[PET-OMat-S (machine-learned potential)] trigonal LiZnSBr (#156): lowest q = 0 optical phonon frequency ν_opt (minus sign if imaginary) = 52.24 cm^-1, direction-averaged lattice contribution to the thermal conductivity at 300 K = 7.561 W m⁻¹ K⁻¹, κL perpendicular to c at 300 K = 8.844 W m⁻¹ K⁻¹, lattice thermal conductivity in the c direction at 300 K = 4.995 W m⁻¹ K⁻¹, direction-averaged lattice contribution to the thermal conductivity at 300 K with every element isotopically pure = 7.785 W m⁻¹ K⁻¹
[r²SCAN] tetragonal AgInGa4S4Se4 (#111), shear strain of +2.25% between the [110] and [001] directions: lowest q = 0 optical phonon frequency ν_opt (minus sign if imaginary) = 38.63 cm^-1
[PET-OMat-S (machine-learned potential)] tetragonal YIn4N5 (#119): lowest q = 0 optical phonon frequency ν_opt (minus sign if imaginary) = 69.08 cm^-1
[PET-MAD-S 1.6 (machine-learned potential)] Sr2NF (R-3m): lowest q = 0 optical phonon frequency ν_opt (minus sign if imaginary) = 109.0 cm^-1, direction-averaged lattice contribution to the thermal conductivity at 300 K = 3.042 W m⁻¹ K⁻¹, κL perpendicular to c at 300 K = 3.768 W m⁻¹ K⁻¹, lattice thermal conductivity in the c direction at 300 K = 1.589 W m⁻¹ K⁻¹, direction-averaged lattice contribution to the thermal conductivity at 300 K with every element isotopically pure = 3.046 W m⁻¹ K⁻¹
[r²SCAN] SrClBr (R-3m), -0.5% biaxial strain in the (11-20) plane: lowest q = 0 optical phonon frequency ν_opt (minus sign if imaginary) = 60.57 cm^-1, orientationally averaged electronic relative permittivity εr,∞ = 2.938, long-wavelength index of refraction (isotropic average) = 1.714
[r2SCAN+D3(BJ)-ATM] cubic RbGaH4 (#216): lowest q = 0 optical phonon frequency ν_opt (minus sign if imaginary) = 83.77 cm^-1, orientationally averaged electronic relative permittivity εr,∞ = 2.565, long-wavelength index of refraction (isotropic average) = 1.602, birefringence Δn (ne − no) = 0.000
[SevenNet-l3i5 (machine-learned potential)] PtAu5 (Cmmm), -3.6% biaxial strain in the (100) plane: lowest q = 0 optical phonon frequency ν_opt (minus sign if imaginary) = 41.08 cm^-1
[PBEsol] monoclinic TaPd5 (#12): lowest q = 0 optical phonon frequency ν_opt (minus sign if imaginary) = 110.5 cm^-1